Formula  Symmetry  System  Method  Remark  Result  experiment
InGa2Al3N6  No. 156  -  PBE  -  heat of formation -0.8 eV atom⁻¹  -
chalcopyrite ZnGeAs2  No. 122  -  r2SCAN  -  unit-cell parameter a 5.674 Å; length of lattice vector c 11.21 Å; mass per unit volume 5.299 g/cm^3; average nearest-neighbor distance ⟨d_NN⟩ 2.445 Å; min. Ge–1NN distance 2.444 Å; first-shell Ge bond distance (max.) 2.444 Å  a = 5.67, c = 11.14 Å (chalcopyrite), density = 5.32 g/cm³ (chalcopyrite)
TiO2  No. 12  constrained to the ZrO2 lattice  PBE  doubtful: a control may not isolate what it is meant to, or may not be quite as described  calculated VBM–CBM gap 2.3 eV  TiO2 (TiO2(B)): band gap = 3.0 eV (n-type)
Sr2MnFeO6  No. 225  -  PBE  -  heat of formation -2.1 eV atom⁻¹  -
SrO2  No. 139  4 GPa  GW (G0W0 from PBE)  -  calculated minimum direct energy gap 5.066 eV  -
zinc-blende AlP  F-43m  -1% biaxial strain in the (001) plane  PBE+D3  -  one-third of the trace of the high-frequency dielectric tensor 8.104; direction-averaged n(0) 2.847; signed birefringence (n_ε − n_ω) 0.019  unstrained AlP (zinc-blende, F-43m): electronic permittivity = 7.5; unstrained AlP (zincblende, F-43m): refractive index = 2.85 (approximate, visible range)
AgFeGe2O6  C222  -  r2SCAN  -  magnetization M 0.0 μB per atom  -
LaTiO2Se  No. 123  constrained to the LaTiO2S lattice  r2SCAN  -  average nearest-neighbor distance ⟨d_NN⟩ 2.238 Å; average Se-site bond length (2 nearest neighbors) 2.383 Å  -
beta-pyrochlore CsW2O6  -  ε_biax = +2% in the (001) plane  PBEsol  -  energy relative to the unstrained structure 8.781 meV atom⁻¹; mean in-plane stress (negative in compression) 4.663 GPa  -
W2MoCrN4  Cm  -  PBE  doubtful  min. Cr–1NN distance 2.074 Å; first-shell Cr bond distance (max.) 2.188 Å  -
Cu2InSb  No. 123  constrained to the Ag2InSb lattice  PBEsol  doubtful  electronic density of states near the Fermi level (within about 0.2 eV) 0.426 states/eV per atom  -
PtPdSn2  No. 164  -  PET-OMat-S (machine-learned potential)  -  lowest zone-center optical phonon frequency (negative if imaginary) 90.31 cm-1  -